Simulation summary

Within LAK + Boltzmann transport with a constant relaxation time, LuCoC2 (Amm2) (r2SCAN-relaxed structure, a < b < c) (remark: the same calculation in r2SCAN missed its lab check on Hall coefficients for a constant mean free path; a component's sign depends on the scattering that is assumed; so anisotropic that a polycrystal's value can lie far from the mean) is found to have an ordinary RH (B ∥ a, B → 0, 295 K) of 6.28 ×10⁻¹⁰ m³/C, an ordinary Hall coefficient R0 at 295 K in a weak field parallel to b (negative for electron-like carriers) of -1.14 ×10⁻¹⁰ m³/C, a low-field ordinary Hall coefficient RH at 295 K for B ∥ c of -4.31 ×10⁻¹⁰ m³/C and a direction-averaged initial slope dρ_H/dB of the ordinary Hall resistivity at 295 K (negative if electron-like) of 0.275 ×10⁻¹⁰ m³/C.
Within HSE06 + Boltzmann transport with a constant mean free path, Ba3Al2Ge2 (Immm) (r2SCAN-relaxed structure, a < b < c) (remark: the same calculation in r2SCAN missed its lab check; a component's sign depends on the scattering that is assumed; so anisotropic that a polycrystal's value can lie far from the mean) is found to have an ordinary RH (B ∥ a, B → 0, 295 K) of 24.0 ×10⁻¹⁰ m³/C, an ordinary Hall coefficient R0 at 295 K in a weak field parallel to b (negative for electron-like carriers) of -22.6 ×10⁻¹⁰ m³/C, a low-field ordinary Hall coefficient RH at 295 K for B ∥ c of -2.76 ×10⁻¹⁰ m³/C and a direction-averaged initial slope dρ_H/dB of the ordinary Hall resistivity at 295 K (negative if electron-like) of -0.456 ×10⁻¹⁰ m³/C.
SrAu2Si2 (I4/mmm) (r2SCAN lattice parameters and atomic positions) was studied in r²SCAN + Boltzmann transport with a constant relaxation time (remark: this method missed its lab check on Hall coefficients for a constant mean free path), where its ordinary RH (B ∥ a, B → 0, 295 K) equals 0.337 ×10⁻¹⁰ m³/C, its low-field ordinary Hall coefficient RH at 295 K for B ∥ c equals -0.606 ×10⁻¹⁰ m³/C and its direction-averaged initial slope dρ_H/dB of the ordinary Hall resistivity at 295 K (negative if electron-like) equals 0.023 ×10⁻¹⁰ m³/C.
Within PBEsol + Boltzmann transport with a constant relaxation time, WAs2 (C2/m) (relaxed using the r2SCAN functional, b the shortest axis and a the longest) (remark: the same calculation in r2SCAN missed its lab check on Hall coefficients for a constant mean free path; a component's sign depends on the scattering that is assumed; so anisotropic that a polycrystal's value can lie far from the mean) is found to have a direction-averaged initial slope dρ_H/dB of the ordinary Hall resistivity at 295 K (negative if electron-like) of -1.86 ×10⁻¹⁰ m³/C.